DFT results

* MoBr₄ adsorbed on the (110) facet of tetragonal-phase MoSi₂ terminated by molybdenum and silicon: detailed balance with unit sticking on RPBE//rev-vdW-DF2 (remark: the same calculation in rev-vdW-DF2 missed its lab check on binding energies) desorption rate constant at 200 °C, log10(k/s⁻¹) -16.3, desorption rate constant at 300 °C, log10(k/s⁻¹) -10.3, desorption rate constant at 400 °C, log10(k/s⁻¹) -6.0
* Si–O bond cleavage in SiF₃-OSi(NH₂)₃ (silicon oxynitride cluster model) by H2O in aqueous solution, +3 explicit H2O, pure H2O, associative, not the lowest path found: r2SCAN-D4/SMD//B3LYP-D4 (remark: this method missed its lab check) ΔG‡ at 25 °C (maximum rise in G from the reactants or any prior minimum) 47.7 kJ mol⁻¹
* Ru(0001)-(2×2) with 0.25 ML of O in hcp sites, Cl atom (in Cl3MoO; bonded to Mo) of reacted MoOCl4 (split into Cl3MoO (on O and Ru) and Cl (on Ru)), adsorption density 0.99 nm⁻²: RPBE ΔSCF on r2SCAN+rVV10 geometries (remark: its lab check passed, but had no case like this; other products may be lower) Cl 2p3/2 core-level binding energy relative to E_F (calibrated against one experimental peak) 197.56 eV
* zinc-blende GaP (F-43m), interstitial Ga, charge +1, atom: P with 5 Ga at 2.37 to 2.75 Å, 2.8 Å from the defect: HSE06 ΔSCF on r2SCAN geometries (remark: such values missed their lab check, which had only other elements) change in phosphorus 2p binding energy from its perfect-crystal value 0.40 eV